When Li2YSbTe2Se2 (P2/m, #10) is calculated with PET-OMAD-S (machine-learned potential) (remark: doubtful: the cell and its end members may not have kept one structure), the energy of mixing ΔE_mix (reference states: Li2YSbTe4 and Li2YSbSe4, both in space group P2/m) is 42.72 meV/atom.